First-principles data

compound	symmetry	experiment	theory	remark	result
alpha-AgCuPO$_{4}$	-	-	r2SCAN+rVV10	-	largest atomic moment 0.69 μB; magnetisation 0.00 T; lead of parallel spins over the best other order -13.7 meV per magnetic atom
Co$_{2}$MnSi	Cmcm, #63	Co2MnSi (Fm-3m): saturation magnetisation 1.282 T (bulk); Co2MnSi (Heusler, Fm-3m): ordered moment 3.57 μB (for Mn)	r2SCAN meta-GGA	-	largest atomic moment 3.14 μB; magnetisation 1.33 T; size of the spin polarisation at Fermi level 99 %; lead of parallel spins over the best other order 110 meV per magnetic atom
CoMnN	P4/mmm, #123	-	r2SCAN meta-GGA	-	largest atomic moment 3.12 μB; magnetisation 0.66 T; size of the spin polarisation at Fermi level 12 %; lead of parallel spins over the best other order -5 meV per magnetic atom
Cr3FeNiSiC	F-43m	-	r2SCAN meta-GGA	the magnetic order is undecided	largest atomic moment 2.14 μB; magnetisation 0.23 T; size of the spin polarisation at Fermi level 34 %